PET-MAD-S 1.6 (machine-learned potential) run on LiTl4Br3I2 (C2/m, #12) finished: V/N = 37 Å³/atom
r²SCAN run on YNiB2 (Amm2, #38), uniaxial strain ε = +2.25% along [100] finished: frequency of the lowest Γ-point optical mode (negative values denote imaginary frequencies) = 141.6 cm-1
LDA run on Sc4B2SbTe (P-6m2, #187) (remark: doubtful: it includes the strain energy of another functional's geometry) finished: E_f = -0.6 eV/atom
PBEsol run on CsK2Ag3Sb2 (R-3m, #166) finished: elastic tensor component C33 = 35.40 GPa, elastic tensor component C44 = 15.48 GPa, VRH Poisson's ratio = 0.260, polycrystalline longitudinal sound velocity = 2.714 km/s, transverse sound velocity vt of the polycrystalline aggregate = 1.546 km/s, θD from elastic constants = 162.3 K
PBEsol run on CaInVF6 (P312, #149) finished: elastic tensor component C44 = 9.54 GPa, highest spin magnetic moment among all atomic sites = 1.606 Bohr magnetons, VRH Poisson's ratio = 0.360, polycrystalline longitudinal sound velocity = 3.673 km/s, transverse sound velocity vt of the polycrystalline aggregate = 1.715 km/s, θD from elastic constants = 221.7 K
r²SCAN run on Ag5In (P2/m, #10) (remark: doubtful) finished: D(E) averaged from about 0.4 eV below to about 0.4 eV above EF = 0.292 states/eV per atom
HSE12 run on RbLi2Sb (R-3m, #166) finished: calculated Eg = 1.3 eV
PBEsol run on V3Cr (P4/mmm), on the lattice of Ta3Cr (remark: without LO-TO splitting) finished: ω_max(Γ) = 177 cm-1
r²SCAN run on YGaO3 (R32) finished: conduction-band effective mass = 0.38 mₑ
HSE06 run on YInSc2Ga2N6 (Cm), on the lattice of YInSc2Al2N6 finished: calculated smallest direct gap = 2.573 eV
PET-OMAD-S (machine-learned potential) run on AuBS2 (P2_1, #4) finished: V/N = 17 Å³/atom
PBEsol run on CdZn4SSe4 (Imm2, #44) finished: crystallographic density Dx = 5.271 g/cm3, ⟨dNN⟩ = 2.430 Å, lattice parameter along the a axis = 3.995 Å, b lattice parameter = 3.996 Å, c = 28.49 Å, average of the 4 shortest interatomic distances from the Zn site = 2.419 Å